compound  space group  system  theory  result
MoOF3  I4mm  -  r2SCAN+D4  crystal density 4.39 g cm⁻³; ΔE vs. competing phases 105 meV atom⁻¹
H1 O4 Ta1 V1  P21  -  r2SCAN+rVV10  net magnetic moment μ 0.00 μB/atom
Mn1 O4 Ru1  I41md  -  r2SCAN  largest altermagnetic band splitting 0.43 eV; mean altermagnetic band splitting 0.109 eV; energy of the lowest non-altermagnetic order relative to the lowest altermagnetic order 10.7 meV per magnetic atom
Rb2AgMoF6  Fm-3m  -  r2SCAN+U  crystal density 4.64 g cm⁻³
sodium orthovanadate (Na3VO4)  Pmn21  start: r²SCAN  GW (G0W0 from r2SCAN)  theoretical bandgap 7.04 eV
Os1 Tc1 Ti2  Fm-3m  -  r2SCAN  K_0 239 GPa
S2 Tl1 Y1  R-3m  -  HSEsol  theoretical bandgap 1.92 eV
Ba1 K1 Nb2 O6  P4/mmm  -  r2SCAN  K_0 191 GPa